Calculations on interstitial H (3.2 Å into the electrode from the electrode's outer plane; nearest its centre are H at 0.0 Å, Ta at 1.7 Å and Ta at 1.8 Å) in a stack of TaN(001)/amorphous HfO<sub>2</sub>/TaN(001) with an excess of 4.8 O atoms nm⁻² with PBEsol on r2SCAN geometries (remark: atoms' shifts narrowly missed their lab check; one small model of the interface; the stack has a lower, rebuilt form) yield an initial-state Ta 4f XPS shift produced by the defect at a single atomic site 1.7 Å from its center of -0.31 eV, a defect-induced Ta 4f BE shift without final-state effects (one atom 1.8 Å from the defect center, lower signed value of the 2 site types there) of 0.05 eV, a defect-induced Ta 4f core-level binding energy shift (initial-state approximation, single atom at 1.8 Å from the defect centre, higher-valued of 2 groups there) of 0.21 eV, an initial-state N 1s XPS shift produced by the defect at a single atomic site 2.1 Å from its center of -0.94 eV, a defect-induced N 1s BE shift without final-state effects (one atom 2.2 Å from the defect center, lower signed value of the 2 site types there) of -0.36 eV and a defect-induced N 1s core-level binding energy shift (initial-state approximation, single atom at 2.2 Å from the defect centre, higher-valued of 2 groups there) of -0.16 eV.